First-principles data

crystal & symmetry & functional & remark & result \\
\hline
BiSbTe$_{3}$ & Cc, #9 & MACE-MPA-0 (machine-learned potential) & - & lowest optical-branch frequency at the BZ center (negative for an imaginary mode) 28.58 cm^-1 \\
UAuAs$_{2}$ & P4/nmm, #129 & PET-OMat-S (machine-learned potential) & without LO-TO splitting & highest-frequency Γ mode without LO–TO splitting 182 cm^-1 \\